Computed values

formula	symmetry	case	functional	remark	result
unmodified tantalum (110)	-	ordered monolayer of the sulfonic acid C6H6O3S (R-SO3H → RSO3* + ½ H2, R = phenyl)	optB88-vdW on rev-vdW-DF2 geometries	not checked against measurements; a small difference, which magnifies errors; at one density or more, a ring has leant over, and binds through its carbons	grafting energy per additional molecule between grafting densities of 3.72 and 4.35 nm⁻² (negative = favourable) 0.0 eV
O-vacancy defect near the interface between Al2SiO5 and GaN(0001)	-	at 3.0 Å from interface 1 into amorphous Al2SiO5 (GaN (0001), Ga face, against Al2SiO5), site bonded to 1 Al plus 1 Si	r²SCAN	one site in one model; includes a wider rearrangement of the stack; not converged with the cell's size; a lower structure may be missing; the same calculation in HSE06 missed its lab check	thermodynamic charge-state transition energy (+2/0) from the valence band top of GaN 1.71 eV
2H-MoS2	-	C-on-S substitution next to a C-on-S substitution (C_S–C_S), 2H polytype, at the measured lattice, charge -2, D3h symmetry, local vibrational mode: the 4th highest of 4, mostly of atoms other than the defect's C and C, in a phonon gap	r²SCAN	-	higher of the kinetic energy distribution (KED) fractions for the 2 molybdenum atoms 2.03 Å from the defect's carbon 0.23; kinetic energy fraction of the mode localized on the smaller contributor of the 2 Mo neighbors at 2.03 Å from the defect C 0.22; mode KE fraction on one Mo (2.02 Å from defect C) 0.21; fraction of the mode's kinetic energy on one of the two C atoms of the defect 0.02; proportion of the vibrational mode's kinetic energy carried by the other atom of the defect's C pair 0.02
CpRu(CO)2Et* → CpRu(CO)2(CHCH3)* + H* on Ru(10-15) with 8.9 CO per nm² preadsorbed	-	slab cell with a surface area of 1.69 nm²	optB88-vdW//rev-vdW-DF2	the same calculation in rev-vdW-DF2 missed its lab check on clean surfaces' barriers; any barrier to entering the layer is left out	apparent activation barrier, referenced to the gas-phase reactant -1.90 eV
Si-N bond scission by aqueous H3PO4 in Si(OH)3-NHSi(NH2)3 (a model cluster for Si3N4)	-	3 additional explicit water molecules, 1 M etchant, associative mechanism	PBE0-D3(BJ)/SMD//B3LYP-D4	this method missed its lab check; the change with temperature is unreliable; ωB97M-V's Si-N barriers are far below those from measured etch rates	decadic logarithm of the Eyring–Polanyi rate per bond in s⁻¹ at 80 °C with etchant at 1 mol dm⁻³ 3.9; decadic logarithm of the Eyring–Polanyi rate per bond in s⁻¹ at 160 °C with etchant at 1 mol dm⁻³ 5.7
Si dangling bond with three N back-bonds plus an added F atom near the interface between Si3N4 and the polar faces of GaN	-	a-Si3N4/GaN(000-1) N-face, interface 2, 1.0 Å into the a-Si3N4	HSE06	one site in one model; the site was built around H, so may be tight; a lower structure may be missing; not checked against measurements	passivation reaction energy relative to F2 molecules, with the Fermi level at GaN midgap (negative if exothermic) -4.37 eV; energy of passivation by HF with release of 1/2 H2 (exothermic if negative), Fermi level at mid-gap of GaN -1.46 eV
monoclinic HfO2	P21/c, monoclinic	Si-on-Hf substitution next to a S-on-O substitution (Si_Hf–S_O), charge +1, spin 1/2, on the O site with 4 Hf at a mean 2.20 Å, about C1 symmetry, nucleus: S with 1 Si at 2.18 Å, 1 O at 2.35 Å and 3 Hf at 2.57 to 2.76 Å, part of the defect and with the most spin	HSE06	this charge is never the stable one; the isotropic part lacks core polarization	isotropic component of the sulfur-33 hyperfine interaction 33.7 MHz; anisotropic ³³S hyperfine parameter b (A∥ = a + 2b) 52.0 MHz
one S atom on suspended monolayer h-BN with a tetravacancy from removing one N and its three nearest neighbours, its 6 edge atoms each passivated by one H	-	-	r2SCAN+rVV10	not checked against measurements; roughly relaxed, and needn't be a minimum or a saddle	energy relative to the isolated atom, pinned at the widest channel's narrowest point 0.75 eV
pristine monoclinic WO3(001)	-	ligand transfer O* + Hacac → O-H* + acac*, which hands acac to a top W atom (originally bonded to 5 O), 1.08 nm² slab cell	r2SCAN+rVV10	not checked against measurements; a higher saddle may lie on the way; a lower path may exist; its electronic state is in doubt; the saddle covers only part of the step; the saddle may be that of another motion	activation barrier relative to the adsorbed state 3.92 eV; energy of the transition state relative to the isolated reactants 2.51 eV; overall barrier height, max(Ej − Ei) for state j after state i 3.92 eV
α-cristobalite SiO2(101) with 4.9 Q³ silanols/nm²	-	O atom (in C9H17N2O3Ti; bonded to 2 O) of the adsorbed product of the step O-Ti(C5H5)(NMe2)2* + O3 → O-Ti(NMe2)2(C5H5O3)* (earlier: TiCp(NMe2)3 binds at O-H and loses NMe2 as HNMe2), at a coverage of 0.61/nm²	r2SCAN on r2SCAN+rVV10 geometries	the product may have lower forms; less sure, as electrons probably drifted into a level that the hole pulls down	Bader charge on O in the core-hole state, including the charge of the hole 0.02 e; screening electrons gained by the adsorbate with the core hole (Bader count, which overstates charge transfer) 0.09
amorphous In-Ga oxide (In:Ga = 2:1)	-	O atom (of a hydroxyl; neighbours In at 2.12 Å (which has 6 O), Ga at 2.17 Å (6 O), In at 2.52 Å (4 O); H at 0.972 Å; 0.97 Å from the defect) at interstitial H (charge -1; as a hydroxyl; nearest metals In at 2.5 Å, Ga at 2.7 Å, In at 2.8 Å, In at 2.8 Å and Ga at 2.9 Å)	r2SCAN ΔSCF	a learned potential made the glass; it may ionize in a larger cell; metals trap two of the electrons, and in HSE06 such forms are almost never as stable as charge +1; includes a lasting rearrangement of the glass; without the cell's charged background, about 0.2 eV higher per unit of positive charge	core-electron binding energy shift ΔCEBE of O 1s from the O mean in the defect-free film 1.23 eV
the reaction Ir(MeCp)(chd)(g) + 6 HCOOH(g) → Ir(s) + C6H6(g) + 12 CO(g) + 21/2 H2(g)	-	chd: 1,3-cyclohexadiene	rev-vdW-DF2	this method missed its lab check, putting depositions too far uphill	electronic energy change of the reaction, ΔE 14.00 eV; Gibbs free energy change at 200 °C for gaseous reactants and products each at 1 bar 0.36 eV; Gibbs free energy change at 300 °C for gaseous reactants and products each at 1 bar -1.92 eV; Gibbs free energy change at 400 °C for gaseous reactants and products each at 1 bar -4.22 eV